First-principles data

Within DFT-PBEsol, substitutional Sb on the Si site (next to 1 Ge and 3 Si) in ordered Si0.375Ge0.625 (Cm, monoclinic) (16.7% Sb substitution) is found to have a lattice parameter a of 14.75 Å, a b-axis length of 4.016 Å, a c-axis length of 6.918 Å, a mean dopant-site bond length (CN = 4) of 2.611 Å and a change in average atomic volume of 3.988 %.